First-principles data

With RPBE, we obtain for the (01-1) surface of Ta3Ni7 (P-1) (remark: on (01−1), next to Ni and Ta) an energy of CH4's fragments side by side in RPBE of -0.52 eV.